First-principles data

Compound & Symmetry & Method & Remark & Maximum zone-center phonon frequency (no LO-TO splitting) [cm⁻¹] \\
\hline
CaMgSn & Pnma & PET-OMAD-S (machine-learned potential) & without LO-TO splitting & 241 \\